{"compound": "face-centered cubic niobium metal", "method": "PBE", "DOS near EF (about ±0.2 eV) [states/eV per atom]": 1.473, "average electron speed at the Fermi level [10⁵ m/s]": 5.210}
{"compound": "InP", "space_group": "I4/mcm", "method": "PBEsol", "DOS near EF (about ±0.2 eV) [states/eV per atom]": 0.492}
{"compound": "Ni4GeSi3", "space_group": "Pm", "system": "(001)-plane biaxial strain: +2.4%, cell clamped out of plane", "method": "PBEsol", "DOS near EF (about ±0.2 eV) [states/eV per atom]": 0.273, "strain energy [meV atom⁻¹]": 16.74, "average in-plane stress (tensile positive) [GPa]": 8.984}
{"compound": "TaSi3C3Sn", "space_group": "P3m1", "method": "r²SCAN+rVV10", "DOS near EF (about ±0.2 eV) [states/eV per atom]": 0.479}
{"compound": "L12 LuAl3", "method": "PBE+D4", "remark": "doubtful", "DOS near EF (about ±0.2 eV) [states/eV per atom]": 0.342}
{"compound": "Pd2Au3In2Sb3", "space_group": "P2/m", "method": "PBEsol", "DOS near EF (about ±0.2 eV) [states/eV per atom]": 0.406}
{"compound": "LiAc4HgGe2", "space_group": "R-3m", "method": "WC", "DOS near EF (about ±0.2 eV) [states/eV per atom]": 0.988}
{"compound": "BaCaNb2O6", "space_group": "P4/mmm", "system": "-0.75% biaxial strain in the (110) plane", "method": "revPBE", "remark": "doubtful", "DOS near EF (about ±0.2 eV) [states/eV per atom]": 0.242}